First-principles data

RuCpEt(CO)2 adsorbed on W(110), with half a layer of O in threefold hollows (2×1) (coverage 0.88 per nm², intact) was studied in vdW-DF2, where its length of the shortest adsorbate-to-surface O-W bond equals 2.25 Å.